Calculated properties

La2InBi5 in Cmmm by r2SCAN+rVV10 → volume 30.2 Å³/atom
Ca$_{2}$Mg$_{5}$Zn$_{4}$ in Immm, no. 71 by DFT (r2SCAN) → unscreened plasma energy of free electrons 4.68 eV, least unscreened plasma energy over polarisations 4.11 eV, lowest plasmon 11.20 eV, plasmonic quality −ε1/ε2 at 633 nm 1.3, sunlight absorbed by an opaque piece 22 %, daylight through a 10 nm film 26 %